Simulation summary

Al$_2$Ga$_4$P$_3$As$_3$ [P3m1], uniaxial strain ε = -0.5% along [11$\bar{2}$0]; PET-OMat-S+D3(BJ) (machine-learned potential); cell volume per atom: 21.5 Å^3/atom
HfGeO4 [Pmn21]; DFT (PBE); electron effective mass m*: 0.35 m_e
CuF [P63/mmc]; DFT (PBE); cell volume per atom: 14.8 Å^3/atom
Pb$_4$S$_2$TeSe [Pm]; r²SCAN+rVV10 (remark: doubtful); reciprocal of the direction-averaged inverse hole effective mass: 0.241 m_e
AlB$_2$Sb$_3$ [P3m1]; vdW-DF-cx; density of states within about 0.4 eV of the Fermi energy: 0.357 states/eV per atom
LuBiIn$_2$O$_6$ (lutetium bismuth indium oxide) [P$\bar{3}$m1]; MACE-MPA-0 (machine-learned potential); bulk modulus B: 142 GPa
CoMnSb (cobalt manganese antimonide) [I$\bar{4}$m2]; DFT (PBEsol) (remark: not the ground state); formation energy: -0.04 eV per atom
TiTa8AlC6 [P-6m2], -1.2% biaxial strain in the (0001) plane; MACE-MPA-0 (machine-learned potential); total energy per atom referenced to zero strain: 6.069 meV/atom; mean in-plane stress (negative in compression): -6.442 GPa
Pt$_3$Ti$_3$GeSi$_2$ [P$\bar{6}$], sheared by +3.38% between the [1$\bar{1}$00] and [0001] axes; DFT (PBE); mean nearest-neighbour (NN) spacing: 2.510 Å; shortest Ge nearest-neighbour distance: 2.506 Å; longest center-to-vertex distance in the Ge coordination polyhedron: 2.787 Å
perovskite YGaO3 [Pnma]; MACE-MPA-0 (machine-learned potential); formation energy: -2.85 eV per atom
rubidium iodide [Pm$\bar{3}$m], cell parameters taken from CsI; MS2 (remark: doubtful: the smearing may have much effect on the result); arithmetic mean of the Voigt and Reuss shear moduli: 2.68 GPa; E$_{VRH}$: 7.08 GPa; single-crystal elastic constant C11: 14.66 GPa; single-crystal elastic constant C12: 2.66 GPa; ν$_{VRH}$: 0.323; vs measured: unstrained RbI (Fm-3m): shear modulus 5 GPa, Young's modulus 13 GPa (polycrystal, 298 K); unstrained RbI (rock salt, Fm-3m): Poisson's ratio 0.304 (295 K, Hill average of measured single-crystal constants, ultrasonic pulse)
Bi$_3$SbTe$_6$, freestanding sheet, both in-plane lattice constants changed by +3.2%; DFT (r2SCAN) (remark: doubtful); electron affinity: 4.82 eV